DFT results

Compound; Symmetry; Method; Volumetric mass density [g/cc]; Formation energy with respect to competing phases [meV atom⁻¹]; Energy of cohesion [eV per atom]
Ba2LuBiO6; Fm-3m; DFT (PBE); 7.84; 7; 5.32
NaTaO2; P63/mmc; r2SCAN meta-GGA; 9.05; -24; 6.12